HSE06 on r²SCAN geometries gives a Ga atom (bonded to 4 O; 3.35 Å from the defect) at an O vacancy holding one H (charge -1; as H on metal; the missing O was bonded to 2 In and 1 Zn; nearest metals In at 1.9 Å, Zn at 2.2 Å, In at 2.2 Å, Ga at 3.3 Å and Ga at 3.6 Å) in glassy InGaZnO4 (remark: such values missed their lab check; a learned potential made the glass; it may ionize in a larger cell; metals trap two of the electrons, and in HSE06 such forms are almost never as stable as charge +1; includes a lasting rearrangement of the glass) a nuclear quadrupole coupling constant C_Q of ⁷¹Ga of -11.8 MHz.